Within LDA, GeBr₄ (germanium(IV) bromide) (No. 121) (remark: doubtful) is found to have a hole effective mass (harmonic mean over directions) of 2.082 m_0. Ga₄BPAs₄ (No. 44) was studied in TASK, where its hole effective mass (harmonic mean over directions) equals 0.177 m_0. Within N12, Sc₂InAl₂N₅ (No. 2) is found to have a hole effective mass (harmonic mean over directions) of 0.523 m_0. Within LDA, YOI (yttrium oxyiodide) (No. 166) (under biaxial strain of -2.4% in the (0001) plane) is found to have a hole effective mass (harmonic mean over directions) of 0.595 m_0. Within HSE06, spinel cadmium indate (No. 227) (under 4 GPa) (remark: doubtful) is found to have a hole effective mass (harmonic mean over directions) of 2.344 m_0. Within PBEsol, cubic double perovskite ScPb₂TaO₆ (under 3 GPa) is found to have a hole effective mass (harmonic mean over directions) of 0.442 m_0. Within BEEF-vdW, scheelite-type CaMoO4 (I41/a) (+0.8% biaxial strain in the (100) plane) is found to have a hole effective mass (harmonic mean over directions) of 2.435 m_0, an E(ε) − E(0) of 0.487 meV/atom and a direction-averaged in-plane stress σip (positive for tension) of 0.952 GPa. Within r2SCAN, C₆Br₄F₈N₂O₆ (No. 2) (remark: doubtful) is found to have a hole effective mass (harmonic mean over directions) of 3.747 m_0. Zn₂AlBiO₆ (No. 146) was studied in r2SCAN (remark: doubtful), where its hole effective mass (harmonic mean over directions) equals 2.339 m_0. Within r2SCAN+rVV10, C₁₈H₁₄O₂S₂ (No. 2) (under 1 GPa) is found to have a hole effective mass (harmonic mean over directions) of 1.451 m_0. Ga2GeO5 (C2/c) was studied in PBEsol, where its hole effective mass (harmonic mean over directions) equals 2.212 m_0. Within r2SCAN, InAl₇As₇P (No. 8) (biaxially strained by +3% in the (100) plane, cell otherwise fixed) is found to have a hole effective mass (harmonic mean over directions) of 0.261 m_0, an E(ε) − E(0) of 22.77 meV/atom and a direction-averaged in-plane stress σip (positive for tension) of 4.932 GPa.